Calculated properties

At the DFT-HSE06 level, Ag vacancy in CaAgSbTe3 (P21/m) shows a transition level above valence band (0/-1) of 0.00 eV and a transition level below conduction band (0/-1) of 1.22 eV.
At the DFT-r2SCAN level, the (100) facet of OSc4Zr (C2/c) (top layer a half-occupied layer of O, then Sc) shows a work function of 3.09 eV.